formula, space group, method, DFT band gap change on transformation to the chalcopyrite structure [eV], volumetric change ΔV/V upon conversion to the chalcopyrite-type phase [%]
rubidium scandium selenide RbScSe₂, R-3m, the relaxation of a second structure type (r²SCAN), 1.25, 27.8
rubidium scandium telluride RbScTe₂, R-3m, the relaxation of a second structure type (r²SCAN), 1.19, 26.1